[DFT (PBEsol)] AlPSe4 (I-4): effective mass of electrons = 0.53 m_0
[PET-OMAD-S (machine-learned potential)] NbMo (Cmm2): Hill-averaged shear modulus GH = 59.21 GPa, Young's modulus (Voigt–Reuss–Hill average) = 161.6 GPa, VRH Poisson's ratio = 0.365, longitudinal sound velocity vl (polycrystalline) = 5.383 km/s, polycrystalline transverse sound velocity = 2.484 km/s, Debye temperature ΘD from the average sound velocity = 328.3 K; vs expt.: Nb0.5Mo0.5 (alloy, bcc, Im-3m): Debye temperature = 380 K (calorimetric)
[DFT (PBEsol)] AgAl5 (P-1): resistivity ρ at 300 K = 5.6 μΩ·cm
[HISS] CdPbSSe (P3m1): theoretical minimum direct energy gap = 1.860 eV, hole effective mass (harmonic mean over directions) = 0.990 m_0
[HSE06 hybrid DFT] VGa (Cmcm), biaxially strained by -1.5% in the (001) plane: average DOS within approximately ±0.2 eV of the Fermi level = 0.203 states/eV per atom, mean carrier speed at the Fermi energy = 4.316 10⁵ m/s
[PET-OMAD-S (machine-learned potential)] ZrCu2Ga (P4/mmm): Hill-averaged shear modulus GH = 48.48 GPa, Young's modulus (Voigt–Reuss–Hill average) = 129.6 GPa, elastic modulus C11 = 173.4 GPa, elastic modulus C12 = 111.5 GPa, elastic modulus C13 = 113.3 GPa, elastic modulus C33 = 166.0 GPa
[DFT-LDA] LiCu2VS4 (P-42m) (remark: doubtful): effective mass of electrons = 2.52 m_0
[HISS] La2AuAl7 (P4mm): theoretical VBM–CBM gap = 0.00 eV
[r2SCAN+D3(BJ)] N2S3O2 (C2/c): atomic volume = 16.9 Å3/atom
[PET-OMAD-S (machine-learned potential)] anticotunnite magnesium germanide: Debye temperature ΘD from the average sound velocity = 310.6 K; vs expt.: Mg2Ge (Fm-3m): Debye temperature = 363 K
[PBEsol+DMFT] Ca4ZnCuO6 (C2/m): maximum long-time d-shell magnetic moment in the paramagnetic phase = 0.769 μ_B, instantaneous d-shell moment (maximum over sites) = 0.914 μ_B
[r2SCAN meta-GGA] t-zirconia, -2% strain applied along the [001] axis: length of lattice vector a = 3.609 Å, unit cell dimension c = 5.123 Å, crystal density = 6.132 g/cm^3, mean distance to the closest neighbouring atom = 2.082 Å, shortest O–X distance (X in the first shell) = 2.082 Å, distance from O to its farthest first-shell neighbor = 2.082 Å; vs expt.: unstrained ZrO2 (tetragonal, P42/nmc): a = 5.11 Å (face-centred fluorite-type cell), density = 6.1 g/cm³
[SevenNet-l3i5 (machine-learned potential)] Lu3RhNi2 (P4/mmm): atomic volume = 18.4 Å3/atom
[r2SCAN meta-GGA] trichromium silicide (Cr3Si) (Pm-3n), biaxially strained by -3% in the (111) plane (remark: without LO-TO splitting): highest phonon wavenumber at q = 0 (without LO–TO splitting) = 466 cm-1
[r2SCAN meta-GGA] Hf2ZrTiO8 (I-42m): theoretical VBM–CBM gap = 3.85 eV
[HSEsol+SOC] TiIrCu (Cmcm): average DOS within approximately ±0.2 eV of the Fermi level = 0.498 states/eV per atom